Computed values

[RPA@r2SCAN] ordered BaAs1.5P1.5 (Cm): ΔE_mix vs. C2/m BaP3 and C2/m BaAs3 = 30.45 meV atom⁻¹